Computed values

formula, functional, remark, thermochemical threshold energy at 0 K [eV]
the gas-phase dissociative ionization e⁻ + TePhCl → TePh⁺ + Cl + 2 e⁻, B2GP-PLYP-D3(BJ)//ωB97X-D3(BJ), not checked against measurements, 10.43